Rb4OBr2 [I4/mmm, no. 139] by r2SCAN+rVV10 -> mean Bader charge (Rb) 0.80 e, mean Bader charge (O) -1.51 e, mean Bader charge (Br) -0.85 e
LuBiV2O8 [I-4m2, no. 119] by r2SCAN shifted to the HSE06 gap -> onset of direct absorption at 1 per μm 4.25 eV, calculated onset above band gap 0.33 eV, onset of direct absorption at 10 per μm 4.28 eV, direct absorption at 589 nm 0.00 per μm, efficiency of an ideal solar cell 0.5 μm thick by direct absorption 0.0 %
Ca3Ag2InAl6 [R-3m, no. 166] by r2SCAN -> absorption of a small sphere in water (400 to 700 nm) 16 μm²/μm³, absorption of a small sphere in water (700 to 1350 nm) 5.0 μm²/μm³
Ca3AgSn3Bi2 [P-62m] by r2SCAN+rVV10 -> field gradient Vzz (Sn) -12.3 ×10²¹ V/m², field gradient's asymmetry (Sn) 0.73, field gradient Vzz (Bi) -63.6 ×10²¹ V/m², field gradient's asymmetry (Bi) 0.00, quadrupole coupling size (Bi) 649 MHz, highest NQR line (Bi) 108 MHz
wurtz-stannite CZSiS by r2SCAN -> electrons per atom (filled shells, Cu 3d) 9.8, band centre from the valence band top (filled shells, Cu 3d) -1.81 eV, electrons per atom (filled shells, Zn 3d) 10, band centre from the valence band top (filled shells, Zn 3d) -7.50 eV, electrons per atom (filled shells, Si 3p) 2.2, electrons per atom (filled shells, S 3p) 4.9
SrCaCoF6 [P-31c, no. 163] by r2SCAN+U -> distance to the next valence band of its spin 0.00 eV, distance to the valence top of the other spin 0.89 eV
TlInSn2Br6 [R3] by r2SCAN+rVV10 -> electron density of states mass 3.2 m_e, effective density of conduction states at 300 K 1.4e+20 per cm³, distance to the next conduction band 0.03 eV, hole mass 2.4 m_e, hole density of states mass 3.3 m_e, effective density of valence states at 300 K 1.5e+20 per cm³
La2IrPdP2O2 [P-4m2, no. 115] by r2SCAN -> unscreened plasma energy of free electrons 3.82 eV, least unscreened plasma energy over polarisations 0.36 eV, lowest plasmon 1.74 eV, width of clear window above plasmon 0.19 eV, sunlight absorbed by an opaque piece 56 %, daylight through a 10 nm film 57 %
Eu2GeO4(CO3) [P-1, no. 2], 151Eu nuclear gamma resonance (NGR) spectrum by r2SCAN -> mean isomer shift against EuF3 0.9 mm/s
Li4SeO5 [C2/c, no. 15] by r2SCAN -> electron mass (at 18° from [10−1]) 0.64 m_e, electron mass (across that direction) 0.88 m_e
Au8Al2Sn [C2/m, no. 12] by r2SCAN -> calculated band gap 0.00 eV
Y2RuIrZn [Imm2, no. 44] by r2SCAN -> states at Fermi level with spin-orbit coupling 0.61 per eV per atom, cohesive energy with spin-orbit coupling 5.03 eV/atom